Relaxed structures from a DFT study of As on Ga's site at the Ga core of the Lomer edge dislocation in GaP (F-43m)

They can include metastable forms and reference structures, such as a clean host or a free molecule. Learned potentials proposed many of the starting structures, and made any amorphous part.

The defect in the dipole's cell (AsGa279P280, charge +1, net moment 1 μB), relaxed in r2SCAN:
560
Lattice="19.1433 -19.3605 -1.9294 19.1434 19.3605 1.9258 0 0 15.4207" pbc="T T T"
Ga 19.155 -17.304 -0.002
P 17.356 -15.867 -0.001
P 21.168 -15.918 -0.001
Ga 19.647 -11.768 0
Ga 23.478 -11.799 0.004
Ga 15.903 -11.666 0
Ga 12.143 -11.502 -0.001
P 21.583 -10.385 0.001
P 25.475 -10.446 0.006
P 14.074 -10.255 0
P 17.814 -10.331 0
P 10.207 -10.247 0
Ga 8.296 -6.405 0.001
Ga 12.12 -6.412 0
Ga 15.877 -6.311 0.001
Ga 19.608 -6.233 0.001
Ga 23.461 -6.214 0
Ga 27.386 -6.134 -0.002
Ga 31.324 -6.136 -0.003
P 10.212 -5.151 0.001
P 6.462 -5.013 -0.002
P 13.959 -5.023 0.003
P 17.675 -4.855 0.005
P 21.482 -4.836 0
P 25.366 -4.778 -0.002
P 33.345 -4.779 -0.003
P 29.356 -4.665 -0.003
Ga 8.983 -1.154 -0.017
Ga 11.422 -1.165 -0.039
Ga 15.205 -0.855 -0.001
Ga 5.293 -0.793 0.003
Ga 1.447 -0.721 0.001
Ga 19.005 -0.739 0.003
Ga 22.862 -0.679 -0.001
Ga 35.859 -0.675 -0.003
Ga 26.798 -0.58 -0.002
Ga 31.917 -0.579 -0.003
P 18.778 -18.65 1.926
Ga 21.386 -14.552 1.926
Ga 17.576 -14.506 1.926
P 23.397 -13.201 1.926
P 19.535 -13.137 1.926
P 15.832 -12.99 1.927
Ga 10.206 -8.957 1.927
Ga 14.066 -8.964 1.928
Ga 17.822 -8.994 1.928
Ga 21.599 -8.999 1.929
Ga 25.481 -9.022 1.932
P 8.275 -7.693 1.929
P 12.141 -7.697 1.928
P 15.945 -7.622 1.929
P 19.692 -7.594 1.93
P 23.531 -7.613 1.929
P 27.421 -7.572 1.926
Ga 10.219 -3.849 1.912
Ga 6.581 -3.699 1.921
Ga 13.839 -3.706 1.921
Ga 17.496 -3.501 1.932
Ga 21.308 -3.462 1.928
Ga 25.239 -3.38 1.926
Ga 33.476 -3.38 1.925
Ga 29.358 -3.231 1.925
P 8.458 -2.401 1.914
P 11.979 -2.383 1.911
P 4.907 -2.129 1.929
P 15.527 -2.149 1.944
P 19.31 -2.078 1.933
P 23.163 -2.04 1.927
P 35.55 -2.038 1.925
P 27.164 -1.933 1.926
P 31.549 -1.932 1.925
Ga 7.824 1.828 1.924
Ga 12.56 1.857 1.913
Ga 3.863 2.01 1.928
Ga 16.56 2.001 1.93
Ga 20.41 2.053 1.926
Ga 24.187 2.117 1.926
Ga 34.521 2.118 1.924
Ga 27.704 2.575 1.925
Ga 31.001 2.576 1.925
P 10.195 2.979 1.913
P 5.967 3.333 1.928
P 14.443 3.319 1.93
P 18.392 3.436 1.927
P 22.205 3.493 1.927
P 25.763 3.774 1.926
P 32.942 3.774 1.925
P 29.352 4.123 1.925
Ga 8.243 7.437 1.943
Ga 12.141 7.397 1.921
Ga 16.061 7.54 1.921
Ga 19.908 7.589 1.926
Ga 23.655 7.696 1.926
Ga 27.413 7.859 1.926
P 10.204 8.87 1.925
P 14.061 8.885 1.921
P 17.961 8.958 1.922
P 21.741 9.027 1.926
P 25.484 9.108 1.926
Ga 16.105 13.143 1.926
Ga 19.961 13.134 1.926
Ga 23.687 13.058 1.925
P 18.083 14.526 1.926
P 21.895 14.518 1.926
Ga 8.303 -6.393 3.85
P 10.215 -5.131 3.844
P 6.463 -5.008 3.85
P 12.994 0.52 3.838
Ga 19.16 -17.303 3.853
P 17.359 -15.867 3.853
P 21.174 -15.919 3.853
Ga 19.651 -11.77 3.854
Ga 23.489 -11.806 3.853
Ga 15.904 -11.666 3.854
Ga 12.144 -11.502 3.855
P 25.491 -10.462 3.853
P 21.591 -10.391 3.853
P 14.074 -10.255 3.855
P 17.816 -10.333 3.855
P 10.207 -10.246 3.856
Ga 12.117 -6.402 3.852
Ga 15.869 -6.302 3.852
Ga 19.601 -6.226 3.856
Ga 23.456 -6.209 3.854
Ga 27.387 -6.134 3.853
Ga 31.325 -6.137 3.853
P 13.952 -5.01 3.851
P 17.666 -4.846 3.86
P 21.476 -4.832 3.856
P 25.364 -4.778 3.853
P 33.345 -4.78 3.852
P 29.356 -4.665 3.853
Ga 8.99 -1.176 3.854
Ga 11.411 -1.172 3.855
Ga 5.308 -0.791 3.855
Ga 15.102 -0.789 3.854
Ga 1.456 -0.719 3.855
Ga 18.966 -0.721 3.855
Ga 22.847 -0.675 3.853
Ga 35.863 -0.674 3.852
Ga 26.792 -0.579 3.853
Ga 31.918 -0.578 3.852
P 7.411 0.518 3.855
P 3.506 0.665 3.856
P 16.91 0.66 3.857
P 20.785 0.709 3.854
P 24.667 0.784 3.854
P 34.04 0.784 3.852
P 28.233 1.295 3.852
P 30.473 1.294 3.852
Ga 10.205 4.446 3.854
Ga 6.14 4.716 3.856
Ga 14.266 4.713 3.859
Ga 18.172 4.806 3.855
Ga 21.985 4.855 3.854
Ga 25.663 5.096 3.853
Ga 33.04 5.096 3.853
Ga 29.351 5.37 3.853
P 8.242 5.964 3.852
P 12.167 5.958 3.853
P 16.157 6.149 3.853
P 20.022 6.22 3.854
P 23.727 6.371 3.854
P 27.42 6.577 3.853
P 31.282 6.577 3.853
Ga 10.21 10.317 3.854
Ga 14.072 10.322 3.852
Ga 17.957 10.352 3.852
Ga 21.737 10.367 3.853
Ga 25.493 10.401 3.854
P 16.025 11.735 3.852
P 23.613 11.742 3.852
P 12.142 11.785 3.854
P 19.864 11.763 3.852
Ga 18.264 15.901 3.854
Ga 22.083 15.873 3.855
P 20.262 17.29 3.855
P 18.778 -18.65 5.78
Ga 21.386 -14.552 5.78
Ga 17.576 -14.507 5.78
P 23.398 -13.202 5.779
P 19.535 -13.138 5.78
P 15.832 -12.991 5.781
Ga 10.206 -8.953 5.782
Ga 14.063 -8.959 5.781
Ga 17.818 -8.991 5.78
Ga 21.598 -9 5.778
Ga 25.481 -9.022 5.773
P 8.281 -7.68 5.782
P 12.138 -7.689 5.781
P 15.941 -7.616 5.781
P 19.691 -7.594 5.78
P 23.53 -7.614 5.777
P 27.421 -7.573 5.779
Ga 10.21 -3.864 5.782
Ga 6.575 -3.706 5.782
Ga 13.836 -3.707 5.782
Ga 17.474 -3.483 5.781
Ga 21.298 -3.457 5.781
Ga 25.235 -3.379 5.78
Ga 33.476 -3.38 5.78
Ga 29.357 -3.231 5.78
P 8.45 -2.416 5.782
P 11.967 -2.409 5.782
P 4.909 -2.128 5.782
P 15.501 -2.126 5.781
P 19.295 -2.069 5.781
P 23.155 -2.038 5.781
P 35.552 -2.038 5.779
P 27.16 -1.932 5.78
P 31.549 -1.932 5.78
Ga 7.843 1.834 5.782
Ga 12.555 1.842 5.781
Ga 3.872 2.012 5.782
Ga 16.542 2.012 5.781
Ga 20.402 2.057 5.781
Ga 24.183 2.118 5.781
Ga 34.523 2.118 5.779
Ga 27.703 2.575 5.78
Ga 31.001 2.575 5.78
P 10.203 2.979 5.782
P 5.978 3.332 5.782
P 14.433 3.325 5.782
P 18.385 3.437 5.781
P 22.202 3.493 5.781
P 25.762 3.773 5.78
P 32.942 3.773 5.78
P 29.352 4.122 5.78
Ga 8.267 7.408 5.782
Ga 12.146 7.409 5.782
Ga 16.068 7.548 5.781
Ga 19.909 7.589 5.781
Ga 23.656 7.697 5.782
Ga 27.414 7.859 5.781
P 10.207 8.871 5.782
P 14.067 8.891 5.782
P 17.967 8.964 5.782
P 21.742 9.028 5.781
P 25.486 9.11 5.783
Ga 16.104 13.14 5.782
Ga 19.96 13.132 5.781
Ga 23.69 13.06 5.778
P 18.083 14.525 5.782
P 21.894 14.516 5.782
Ga 19.156 -17.304 7.708
P 17.356 -15.867 7.708
P 21.168 -15.919 7.707
Ga 19.646 -11.768 7.705
Ga 23.478 -11.8 7.701
Ga 15.901 -11.666 7.707
Ga 12.143 -11.501 7.708
P 21.583 -10.386 7.704
P 25.475 -10.447 7.699
P 14.072 -10.254 7.707
P 17.812 -10.331 7.706
P 10.206 -10.246 7.708
Ga 8.303 -6.394 7.714
Ga 12.117 -6.403 7.711
Ga 15.869 -6.303 7.71
Ga 19.601 -6.228 7.705
Ga 23.458 -6.213 7.705
Ga 27.385 -6.134 7.706
Ga 31.324 -6.136 7.707
P 10.215 -5.131 7.719
P 6.464 -5.008 7.714
P 13.953 -5.011 7.711
P 17.667 -4.847 7.701
P 21.478 -4.834 7.705
P 25.363 -4.778 7.706
P 33.345 -4.779 7.707
P 29.355 -4.665 7.707
Ga 8.99 -1.176 7.71
Ga 11.411 -1.172 7.709
Ga 5.308 -0.791 7.709
Ga 15.102 -0.789 7.708
Ga 1.456 -0.719 7.71
Ga 18.966 -0.721 7.707
Ga 22.847 -0.675 7.708
Ga 35.863 -0.674 7.707
Ga 26.792 -0.579 7.708
Ga 31.918 -0.578 7.707
P 7.411 0.518 7.709
P 12.994 0.52 7.725
P 3.506 0.665 7.709
P 16.91 0.66 7.705
P 20.785 0.709 7.707
P 24.667 0.784 7.708
P 34.04 0.784 7.706
P 28.233 1.295 7.707
P 30.473 1.294 7.707
Ga 10.205 4.446 7.71
Ga 6.141 4.716 7.708
Ga 14.266 4.713 7.704
Ga 18.172 4.806 7.708
Ga 21.984 4.854 7.708
Ga 25.663 5.096 7.708
Ga 33.04 5.095 7.707
Ga 29.351 5.369 7.707
P 8.242 5.964 7.711
P 12.167 5.958 7.71
P 16.157 6.149 7.71
P 20.022 6.22 7.709
P 23.727 6.37 7.708
P 27.42 6.576 7.708
P 31.282 6.576 7.707
Ga 10.21 10.317 7.71
Ga 14.072 10.322 7.711
Ga 17.958 10.352 7.711
Ga 21.74 10.369 7.708
Ga 25.499 10.409 7.708
P 16.025 11.735 7.711
P 23.616 11.746 7.708
P 12.142 11.785 7.71
P 19.865 11.763 7.71
Ga 18.265 15.901 7.709
Ga 22.084 15.874 7.708
P 20.264 17.292 7.708
P 18.77 -18.651 9.635
Ga 21.37 -14.551 9.633
Ga 17.569 -14.506 9.635
P 23.374 -13.19 9.63
P 19.524 -13.133 9.634
P 15.827 -12.989 9.635
Ga 10.206 -8.958 9.636
Ga 14.065 -8.964 9.635
Ga 17.821 -8.995 9.634
Ga 21.598 -9 9.633
Ga 25.48 -9.023 9.632
P 8.275 -7.693 9.636
P 12.14 -7.697 9.635
P 15.945 -7.622 9.634
P 19.692 -7.594 9.632
P 23.53 -7.615 9.633
P 27.419 -7.571 9.634
Ga 6.582 -3.699 9.643
Ga 13.839 -3.706 9.642
Ga 17.496 -3.502 9.629
Ga 21.309 -3.464 9.632
Ga 25.239 -3.38 9.634
Ga 33.475 -3.38 9.635
Ga 29.357 -3.231 9.634
P 8.458 -2.401 9.649
P 15.527 -2.15 9.618
P 4.907 -2.129 9.636
P 19.311 -2.079 9.628
P 23.163 -2.04 9.634
P 35.55 -2.038 9.634
P 27.163 -1.933 9.634
P 31.549 -1.932 9.634
Ga 7.824 1.828 9.64
Ga 3.863 2.01 9.637
Ga 16.56 2.001 9.632
Ga 20.41 2.053 9.635
Ga 24.187 2.117 9.636
Ga 34.521 2.118 9.634
Ga 27.704 2.575 9.635
Ga 31.001 2.575 9.635
P 5.967 3.333 9.636
P 14.443 3.319 9.634
P 18.392 3.436 9.635
P 22.205 3.493 9.636
P 25.763 3.774 9.635
P 32.942 3.774 9.634
P 29.352 4.122 9.635
Ga 8.243 7.436 9.62
Ga 12.141 7.397 9.643
Ga 16.061 7.54 9.641
Ga 19.908 7.589 9.635
Ga 23.656 7.697 9.634
Ga 27.414 7.86 9.634
P 10.204 8.87 9.638
P 14.061 8.885 9.642
P 17.962 8.958 9.641
P 21.742 9.028 9.635
P 25.485 9.11 9.633
Ga 16.105 13.143 9.637
Ga 19.961 13.134 9.636
Ga 23.69 13.06 9.638
P 18.084 14.526 9.636
P 21.896 14.518 9.636
Ga 10.219 -3.849 9.651
P 11.98 -2.383 9.653
Ga 12.56 1.857 9.65
P 10.195 2.979 9.65
P 16.965 0.64 11.549
Ga 10.113 4.494 11.533
P 8.188 6.008 11.546
Ga 19.135 -17.305 11.564
P 17.342 -15.865 11.563
P 21.129 -15.911 11.563
Ga 19.646 -11.769 11.563
Ga 23.477 -11.802 11.563
Ga 15.902 -11.667 11.564
Ga 12.143 -11.502 11.564
P 25.476 -10.451 11.563
P 21.583 -10.386 11.562
P 14.073 -10.255 11.563
P 17.813 -10.332 11.563
P 10.206 -10.247 11.564
Ga 8.296 -6.405 11.563
Ga 12.12 -6.412 11.563
Ga 15.877 -6.312 11.562
Ga 19.608 -6.233 11.561
Ga 23.46 -6.214 11.562
Ga 27.386 -6.134 11.562
Ga 31.323 -6.135 11.562
P 10.212 -5.151 11.562
P 6.462 -5.013 11.566
P 13.959 -5.024 11.561
P 17.675 -4.855 11.557
P 21.482 -4.836 11.561
P 25.365 -4.778 11.562
P 33.344 -4.779 11.562
P 29.355 -4.664 11.562
Ga 8.983 -1.154 11.58
Ga 11.423 -1.165 11.602
Ga 15.206 -0.856 11.563
Ga 5.293 -0.794 11.562
Ga 1.447 -0.721 11.564
Ga 19.005 -0.74 11.558
Ga 22.862 -0.68 11.562
Ga 35.859 -0.675 11.561
Ga 26.798 -0.58 11.562
Ga 31.917 -0.579 11.562
P 7.38 0.52 11.57
P 13.113 0.463 11.579
P 3.489 0.663 11.564
P 20.808 0.705 11.561
P 24.677 0.783 11.563
P 34.037 0.783 11.561
P 28.235 1.294 11.562
P 30.474 1.295 11.562
Ga 6.104 4.725 11.556
Ga 14.257 4.69 11.554
Ga 18.179 4.8 11.562
Ga 21.987 4.854 11.563
Ga 25.664 5.096 11.562
Ga 33.036 5.096 11.562
Ga 29.35 5.37 11.562
P 12.145 5.934 11.579
P 16.149 6.133 11.577
P 20.023 6.221 11.563
P 23.728 6.372 11.562
P 27.419 6.578 11.562
P 31.28 6.578 11.561
Ga 10.206 10.319 11.564
Ga 14.071 10.325 11.565
Ga 17.958 10.355 11.565
Ga 21.737 10.367 11.563
Ga 25.493 10.401 11.562
P 16.024 11.737 11.565
P 23.613 11.742 11.564
P 12.14 11.786 11.565
P 19.865 11.765 11.564
Ga 18.264 15.902 11.563
Ga 22.083 15.873 11.562
P 20.263 17.29 11.562
P 18.769 -18.651 13.492
Ga 21.37 -14.55 13.493
Ga 17.569 -14.506 13.492
P 23.374 -13.189 13.496
P 19.525 -13.133 13.493
P 15.828 -12.989 13.492
Ga 10.206 -8.958 13.492
Ga 14.067 -8.964 13.492
Ga 17.822 -8.995 13.492
Ga 21.598 -9 13.492
Ga 25.481 -9.023 13.493
P 8.276 -7.693 13.492
P 12.141 -7.698 13.492
P 15.946 -7.621 13.492
P 19.693 -7.594 13.491
P 23.531 -7.615 13.491
P 27.419 -7.571 13.491
Ga 10.209 -3.881 13.492
Ga 6.574 -3.703 13.492
Ga 13.853 -3.729 13.492
Ga 17.513 -3.518 13.491
Ga 21.315 -3.466 13.491
Ga 25.242 -3.381 13.491
Ga 33.475 -3.379 13.49
Ga 29.358 -3.231 13.49
P 8.46 -2.418 13.492
P 11.976 -2.438 13.492
P 15.545 -2.176 13.491
P 4.905 -2.128 13.493
P 19.318 -2.083 13.491
P 23.168 -2.041 13.491
P 35.549 -2.038 13.49
P 27.166 -1.933 13.491
P 31.549 -1.932 13.49
As 12.73 1.796 13.492
Ga 7.677 1.868 13.492
Ga 3.807 2.012 13.493
Ga 16.669 1.952 13.491
Ga 20.44 2.047 13.491
Ga 24.198 2.115 13.491
Ga 34.513 2.117 13.489
Ga 27.707 2.575 13.49
Ga 31 2.575 13.49
P 9.766 3.168 13.492
P 14.579 3.258 13.492
P 5.858 3.363 13.492
P 18.438 3.441 13.491
P 22.222 3.496 13.491
P 25.768 3.776 13.49
P 32.938 3.776 13.49
P 29.353 4.124 13.49
Ga 8.246 7.429 13.492
Ga 12.137 7.404 13.492
Ga 16.063 7.549 13.492
Ga 19.907 7.588 13.491
Ga 23.654 7.696 13.491
Ga 27.413 7.859 13.49
P 10.201 8.871 13.492
P 14.06 8.888 13.492
P 17.963 8.962 13.492
P 21.74 9.027 13.491
P 25.484 9.108 13.49
Ga 16.105 13.144 13.492
Ga 19.961 13.134 13.491
Ga 23.687 13.058 13.491
P 18.083 14.527 13.491
P 21.895 14.518 13.491
P 7.379 0.52 15.415
P 13.113 0.464 15.405
P 16.965 0.64 15.433
P 3.489 0.663 15.422
P 20.808 0.706 15.421
P 24.677 0.783 15.42
P 34.037 0.784 15.418
P 28.235 1.295 15.418
P 30.474 1.295 15.418
Ga 6.104 4.725 15.429
Ga 14.257 4.69 15.43
Ga 18.178 4.8 15.421
Ga 21.986 4.853 15.42
Ga 25.664 5.096 15.419
Ga 33.037 5.096 15.418
Ga 29.35 5.37 15.418
P 12.145 5.934 15.405
P 8.188 6.008 15.438
P 16.149 6.133 15.407
P 20.023 6.221 15.42
P 23.727 6.371 15.419
P 27.419 6.577 15.419
P 31.28 6.577 15.418
Ga 10.206 10.319 15.42
Ga 14.071 10.325 15.419
Ga 17.958 10.355 15.419
Ga 21.737 10.367 15.419
Ga 25.493 10.401 15.419
P 16.024 11.737 15.419
P 23.613 11.742 15.418
P 12.14 11.786 15.419
P 19.865 11.765 15.419
Ga 18.264 15.902 15.419
Ga 22.082 15.874 15.419
P 20.262 17.291 15.419
Ga 10.113 4.494 15.451
